Simulation summary

## fluorinated rutile TiO2(110), with 5.2 terminal F and 5.2 bridging F per nm²
HSE06//r²SCAN+rVV10 results
remark: this level lies at the slab's back; the surface is metastable, as it has a lower form; a thin slab's edges, which may be those of its other face
VBM energy with respect to the vacuum level: -9.91 eV